r²SCAN predicts that amorphous Mo52Zr36Co12 (remark: a learned potential made the glass) has a specific heat capacity in the harmonic approximation at 500 K of 0.273 J g⁻¹ K⁻¹ and a specific heat capacity in the harmonic approximation at 600 K of 0.274 J g⁻¹ K⁻¹.
r2SCAN+rVV10 predicts that an amorphous solid of 7.7% H, 50.2% N, 42.1% Si by atoms, at 2.9 g/cm³ (remark: a learned potential made the glass) has a specific heat capacity in the harmonic approximation at 100 K of 0.164 J g⁻¹ K⁻¹, a specific heat capacity in the harmonic approximation at 150 K of 0.321 J g⁻¹ K⁻¹, a specific heat capacity in the harmonic approximation at 200 K of 0.471 J g⁻¹ K⁻¹, a specific heat capacity in the harmonic approximation at 250 K of 0.604 J g⁻¹ K⁻¹, a specific heat capacity in the harmonic approximation at 300 K of 0.717 J g⁻¹ K⁻¹ and a specific heat capacity in the harmonic approximation at 400 K of 0.886 J g⁻¹ K⁻¹.
r2SCAN+rVV10 gives amorphous Si74C20N6 at 2.515 g/cm³ (remark: a learned potential made the glass) a specific heat capacity in the harmonic approximation at 500 K of 0.900 J g⁻¹ K⁻¹ and a specific heat capacity in the harmonic approximation at 600 K of 0.937 J g⁻¹ K⁻¹.
r²SCAN predicts that glassy Zr–Ti (62 at.% Zr and 38 at.% Ti) (remark: a learned potential made the glass; some cells are partly ordered) has a specific heat capacity in the harmonic approximation at 500 K of 0.328 J g⁻¹ K⁻¹ and a specific heat capacity in the harmonic approximation at 600 K of 0.329 J g⁻¹ K⁻¹.
r2SCAN+rVV10 gives titanium lanthanum oxide glass (La/(Ti+La) = 0.24) (remark: a learned potential made the glass) a specific heat capacity in the harmonic approximation at 100 K of 0.212 J g⁻¹ K⁻¹, a specific heat capacity in the harmonic approximation at 150 K of 0.329 J g⁻¹ K⁻¹, a specific heat capacity in the harmonic approximation at 200 K of 0.420 J g⁻¹ K⁻¹, a specific heat capacity in the harmonic approximation at 250 K of 0.489 J g⁻¹ K⁻¹, a specific heat capacity in the harmonic approximation at 300 K of 0.539 J g⁻¹ K⁻¹ and a specific heat capacity in the harmonic approximation at 400 K of 0.604 J g⁻¹ K⁻¹.
r2SCAN+rVV10 gives amorphous Zr82La18 oxynitride with 42% N (remark: a learned potential made the glass) a specific heat capacity in the harmonic approximation at 500 K of 0.469 J g⁻¹ K⁻¹ and a specific heat capacity in the harmonic approximation at 600 K of 0.483 J g⁻¹ K⁻¹.
r2SCAN+rVV10 gives amorphous Sb24Se76 (remark: a learned potential made the glass) a specific heat capacity in the harmonic approximation at 500 K of 0.276 J g⁻¹ K⁻¹ and a specific heat capacity in the harmonic approximation at 600 K of 0.277 J g⁻¹ K⁻¹.
r2SCAN+rVV10 predicts that HfSiBiOx glass (Hf:Si:Bi = 67:18:15) (remark: a learned potential made the glass) has a specific heat capacity in the harmonic approximation at 100 K of 0.126 J g⁻¹ K⁻¹, a specific heat capacity in the harmonic approximation at 150 K of 0.183 J g⁻¹ K⁻¹, a specific heat capacity in the harmonic approximation at 200 K of 0.228 J g⁻¹ K⁻¹, a specific heat capacity in the harmonic approximation at 250 K of 0.262 J g⁻¹ K⁻¹, a specific heat capacity in the harmonic approximation at 300 K of 0.288 J g⁻¹ K⁻¹ and a specific heat capacity in the harmonic approximation at 400 K of 0.322 J g⁻¹ K⁻¹.
r2SCAN+rVV10 gives Ge–As–Se glass (5 at.% Ge, 27 at.% As and 68 at.% Se) (remark: a learned potential made the glass) a specific heat capacity in the harmonic approximation at 100 K of 0.224 J g⁻¹ K⁻¹, a specific heat capacity in the harmonic approximation at 150 K of 0.267 J g⁻¹ K⁻¹, a specific heat capacity in the harmonic approximation at 200 K of 0.288 J g⁻¹ K⁻¹, a specific heat capacity in the harmonic approximation at 250 K of 0.299 J g⁻¹ K⁻¹, a specific heat capacity in the harmonic approximation at 300 K of 0.305 J g⁻¹ K⁻¹ and a specific heat capacity in the harmonic approximation at 400 K of 0.312 J g⁻¹ K⁻¹.
r2SCAN+rVV10 gives Ge–Sb–Te glass (13 at.% Ge, 9 at.% Sb and 78 at.% Te) (remark: a learned potential made the glass) a specific heat capacity in the harmonic approximation at 500 K of 0.206 J g⁻¹ K⁻¹ and a specific heat capacity in the harmonic approximation at 600 K of 0.207 J g⁻¹ K⁻¹.
r2SCAN+rVV10 gives amorphous In15Se77Te8 (remark: a learned potential made the glass) a specific heat capacity in the harmonic approximation at 500 K of 0.279 J g⁻¹ K⁻¹ and a specific heat capacity in the harmonic approximation at 600 K of 0.280 J g⁻¹ K⁻¹.
r2SCAN+rVV10 gives HfTaAlScOx glass (Hf:Ta:Al:Sc = 44:29:22:5) (remark: a learned potential made the glass) a specific heat capacity in the harmonic approximation at 500 K of 0.384 J g⁻¹ K⁻¹ and a specific heat capacity in the harmonic approximation at 600 K of 0.398 J g⁻¹ K⁻¹.
r2SCAN+rVV10 gives Ge–Si–S glass (32 at.% Ge, 33 at.% Si and 35 at.% S) (remark: a learned potential made the glass) a specific heat capacity in the harmonic approximation at 500 K of 0.538 J g⁻¹ K⁻¹ and a specific heat capacity in the harmonic approximation at 600 K of 0.548 J g⁻¹ K⁻¹.
r2SCAN+rVV10 predicts that TaGaNbOx glass (Ta:Ga:Nb = 52:35:13) (remark: a learned potential made the glass) has a specific heat capacity in the harmonic approximation at 500 K of 0.418 J g⁻¹ K⁻¹ and a specific heat capacity in the harmonic approximation at 600 K of 0.433 J g⁻¹ K⁻¹.
r²SCAN predicts that glassy Cu–Zr (71 at.% Cu and 29 at.% Zr) (remark: a learned potential made the glass) has a specific heat capacity in the harmonic approximation at 500 K of 0.342 J g⁻¹ K⁻¹ and a specific heat capacity in the harmonic approximation at 600 K of 0.344 J g⁻¹ K⁻¹.
r²SCAN gives glassy Co–Zr–P (74 at.% Co, 8 at.% Zr and 18 at.% P) (remark: a learned potential made the glass) a specific heat capacity in the harmonic approximation at 500 K of 0.426 J g⁻¹ K⁻¹ and a specific heat capacity in the harmonic approximation at 600 K of 0.430 J g⁻¹ K⁻¹.